Computed values

Formula  Symmetry  Theory  Remark  ΔE relative to Cmcm [meV per atom]
ZrSi  Fm-3m  PET-OMAD-S (machine-learned potential)  -  286.6
zirconium disilicide (ZrSi2)  Cmmm  HSE06  doubtful: it includes the strain energy of another functional's geometry  106.9
NbSi  Pm-3m  OFR2  doubtful: it includes the strain energy of another functional's geometry  405.5
indium vanadate (InVO4)  Pnc2  HSE06  doubtful: it includes the strain energy of another functional's geometry  96.19